At the rev-vdW-DF2//r2SCAN+rVV10 level, the reaction Ta(NMe2)5 → Ta(NMe2)4* + NMe2* (dissociative adsorption) on unpassivated Pt(111) surface (1.07 nm² cell) (remark: r2SCAN+rVV10 missed its lab check on barriers; a higher saddle may lie on the way; crowded by its periodic images; its electronic state is in doubt; the saddle covers only a later part of the step; the saddle covers only part of the step; the saddle may be that of another motion) shows an E_rev‡, largest minimum-to-saddle rise of 0.22 eV.
At the HSE06 on r2SCAN geometries level, a Zn atom (bonded to 4 O; 3.33 Å from the defect) at an O vacancy (charge +2; the missing O was bonded to 2 Ga and 1 Zn; nearest metals Ga at 1.9 Å, Zn at 2.2 Å, Zn at 3.3 Å, Zn at 3.5 Å and Zn at 3.5 Å) in Ga-Zn-O in the amorphous phase (Ga:Zn at. ratio 1:5) (remark: such values missed their lab check; a learned potential made the glass; includes a lasting rearrangement of the glass) shows a ⁶⁷Zn quadrupole coupling constant (C_Q) of 11.8 MHz.
At the rev-vdW-DF2 level, the surface reaction MoCl5* → MoCl4* + Cl* on silicon-terminated Mo3Si(110) precovered with 5.9 CH3/nm² (1.35 nm² cell) (remark: the layer rearranges into a higher form than its reference, and a lower one may exist) shows a TS Mo···Cl distance (bond cleavage) of 3.53 Å, a modulus of the imaginary harmonic frequency of the transition structure on a rigid slab of 39 cm⁻¹, a net atomic Bader charges summed over the adsorbate in the transition state of -1.35 e and a zero-point energy correction to the forward activation energy of -0.02 eV.
According to harmonic transition-state theory on rev-vdW-DF2, the reaction CHCHCHCHC* → CHCHCH* + CHC* on Si-terminated Mo5Si3(110) (remark: this method missed its lab check on barriers) has a log10(kf/s⁻¹) at 200 °C of 0.5, a log10(kf/s⁻¹) at 300 °C of 2.8, a log10(kf/s⁻¹) at 400 °C of 4.5 and a log10 of the reverse rate coefficient in s⁻¹ per surface site at 300 °C, for unit coverages of the reacting species of 3.9.
At the r²SCAN level, potassium diffusion via vacancies in tetragonal Al3Ti (space group No. 139) (on Al's site, paired with a vacancy of Al) (remark: not checked against measurements) shows a solute–vacancy binding enthalpy at 0 K (positive when the pair is bound) of 0.94 eV.
At the r2SCAN+rVV10 level, the reaction SiH(NMe2)3 → SiH(NMe2)2* + NMe2* (dissociative adsorption) on clean anatase TiO2(101) (1.16 nm² cell) shows a saddle-point distance R(Si···O) of the bond formed in the reaction of 1.74 Å, a saddle-point distance R(N···Ti) of the bond formed in the reaction of 2.10 Å and a saddle-point distance R(Si···N) of the bond broken in the reaction of 2.24 Å.
At the ωB97X-D3(BJ) level, the gas-phase ligand exchange TaH(CH3)2Cl2 + SiH4 → TaH2(CH3)Cl2 + SiH3CH3 shows a bond length r(Ta–C) (reactant 1, reacting bond) of 2.13 Å, a Mayer bond order of the reacting Ta-C bond in the first reactant of 1.10, a Ta partial charge in the first reactant (Hirshfeld scheme) of 0.63 e, a d(Si–H) of the reacting bond in the second reactant of 1.48 Å, a Mayer bond order of the second reactant's reacting silicon–hydrogen bond of 0.96 and a Hirshfeld (stockholder) charge of silicon in the second reactant of 0.29 e.
At the PBEsol on HSE06 geometries level, the complex formed by a vacancy on the silicon sublattice and substitutional sulfur on the carbon site in 4H-SiC (space group No. 186) (4H polytype, charge 0, spin 1, on the hexagonal site of C and the hexagonal site of Si, about Cs symmetry) (remark: such values missed their lab check; not corrected for spin contamination; values under 150 MHz may be the supercell's) shows a spin-spin dipolar zero-field splitting parameter D of 1712 MHz and a spin-spin ZFS parameter abs(ESS) of 107 MHz.
According to r2SCAN+rVV10, perovskite BaZrO3 with 1 Zr replaced by Si in a supercell of 8 formula units (stress-free, space group Cm) (remark: not checked against measurements; its symmetry isn't settled) has a normalized projection of the VBM onto O atoms of 0.99, a zirconium character of the conduction-band-edge states of 0.88, a barium character of the conduction-band-edge states of 0.07 and an oxygen character of the conduction-band-edge states of 0.06.
According to RPBE//rev-vdW-DF2, the dissociation of adsorbed CNH2 into adsorbed CNH and H on Mo/Si-terminated tetragonal MoSi2(110) has an intrinsic activation energy of the surface step, from the adsorbed reactant of 1.23 eV.
According to r²SCAN, the complex formed by the hydrogen interstitial and substitutional aluminum on the zinc site in zinc-blende ZnS (charge 0, C3v symmetry, local vibrational mode: the 4th highest of 5, in a phonon gap) has a mode kinetic energy fraction on S at 2.58 Å from the defect's Al of 0.28, a fraction of the mode's kinetic energy localized on the defect's Al atom of 0.14, a squared amplitude of the normalised mass-weighted eigenvector on a nearby Zn atom (highest value among 3 such atoms) of 0.07, a mode kinetic energy fraction on the 2nd-largest contributor of 3 nearby Zn atoms of 0.07, a fractional contribution of a nearby zinc atom to the kinetic energy of the mode (3rd highest of 3 such contributions) of 0.07 and a kinetic energy distribution (KED) fraction for the most strongly contributing of 3 S atoms located 2.31 Å from the defect Al of 0.05.
At the r2SCAN+rVV10 level, the reaction Si-CH3 + H2S → Si-SH + CH4 of one molecule with one Si-CH3 bond in p-OSG (SiCOH) with 2 CH3 per 3 Si (cell composition Si27C18O45H54) (at one 1.84 Å bond picked for a low product, with the attacked Si bonded to 3 O and 1 C, and the leaving C to 3 H and 1 Si at angles of 109°, 111° and 113° to the bond) (remark: the glass is a bond-switching model) shows a calculated HOMO–LUMO gap at Γ of the initial molecule-free cell of 6.24 eV, a calculated Γ-point band gap of the supercell in the pre-reaction complex of 5.19 eV, a calculated electronic gap of the cell at k = 0 in the transition state (TS) of 4.34 eV and a calculated HOMO–LUMO gap of the product cell at Γ of 5.36 eV.
According to transition-state theory on PBEsol with r2SCAN+rVV10's prefactor, a single B atom adsorbed on Re(0001) (remark: the same calculation in r2SCAN+rVV10 missed its lab check on barriers) has a jump rate per path along the easiest diffusion direction at 25 °C of 70000 s⁻¹, a jump rate per path along the easiest diffusion direction at 100 °C of 3e+06 s⁻¹, a jump rate per path along the easiest diffusion direction at 250 °C of 2.2e+08 s⁻¹ and a jump rate per path along the easiest diffusion direction at 400 °C of 2.3e+09 s⁻¹.
According to r²SCAN, an O atom (bonded to 2 In and 2 Zn; 2.78 Å from the defect) at an O vacancy holding one H (charge -1; as H on metal; the missing O was bonded to 1 In and 3 Zn; nearest metals Zn at 1.7 Å, In at 1.8 Å, Zn at 2.2 Å, Zn at 2.5 Å and Zn at 3.5 Å) in amorphous 1:1:2 indium-gallium-zinc oxide (remark: such values missed their lab check; a learned potential made the glass; it may ionize in a larger cell; metals trap two of the electrons, and in HSE06 such forms are almost never as stable as charge +1) has a ¹⁷O C_Q of -2.91 MHz and a ηQ of 0.73.
According to DD-r2SCAN, substitutional nitrogen on the oxygen site in theta-Al2O3 (space group No. 12) (on the O site with 3 Al neighbours at a mean 1.83 Å, net spin 0 μB at charge +3 and 1 μB at charge +2) (remark: it has rearranged away from the named sites; the same atoms are lower as another defect) has a charge-state transition level (3+/2+) referenced to the VBM of 1.34 eV and a charge-state transition level (3+/2+) under the CBM of 7.31 eV.
At the r²SCAN level, Ge on Ga's site with added H near the interface of Si3N4 on the polar faces of GaN (3.2 Å into the GaN from interface 1, the Ga face, (0001), of GaN against Si3N4) (remark: one site in one model; not checked against measurements) shows an E_bind of H (isolated-atom reference, positive = stable against loss of the atom), same charge 0 with and without the atom of 1.71 eV and a hydrogen binding energy referenced to the isolated atom in the n-type limit (Fermi energy at the CBM of GaN, positive if favorable) of 1.15 eV.